Calculated properties

gas-phase reaction CuCp(CNMe) → CuCp + CNMe, CNMe: methyl isocyanide by a collision-limit estimate on ωB97M-V//PBE0-D3(BJ) (remark: not checked against measurements; unsure, as CCSD(T) disagrees) => log10 of an upper bound on the high-pressure rate constant in s⁻¹ (200 °C) -3.9, log10 of an upper bound on the high-pressure rate constant in s⁻¹ (300 °C) -0.1, log10 of an upper bound on the high-pressure rate constant in s⁻¹ (400 °C) 2.6
gas-phase reaction Ta(SiCl3)Cl4 → TaCl4 + SiCl3 by a collision-limit estimate on PBE0-D3(BJ) (remark: not checked against measurements) => log10 of an upper bound on the high-pressure rate constant in s⁻¹ (200 °C) -0.6, log10 of an upper bound on the high-pressure rate constant in s⁻¹ (300 °C) 2.9
the gas-phase reaction CuCp(PF3) → CuCp + PF3 by a collision-limit estimate on PBE0-D3(BJ) (remark: not checked against measurements) => log10 of an upper bound on the high-pressure rate constant in s⁻¹ (200 °C) -2.3, log10 of an upper bound on the high-pressure rate constant in s⁻¹ (300 °C) 1.3, log10 of an upper bound on the high-pressure rate constant in s⁻¹ (400 °C) 3.9
gas-phase reaction Sn(NMe2)(OH)3 → Sn(NMe2)(OH)2 + OH by a collision-limit estimate on CCSD(T)//PBE0-D3(BJ) (remark: not checked against measurements; the program warned about an electronic state) => log10 of an upper bound on the high-pressure rate constant in s⁻¹ (200 °C) -22.1, log10 of an upper bound on the high-pressure rate constant in s⁻¹ (300 °C) -15.1, log10 of an upper bound on the high-pressure rate constant in s⁻¹ (400 °C) -10.2